Computed values

With r2SCAN, we obtain for Cu₄Zn₂SiGeSe₆Te₂ (Pm) a ΔE_mix vs. Cm Cu₂ZnSiSe₃Te and Cm Cu₂ZnGeSe₃Te of 0.788 meV atom⁻¹.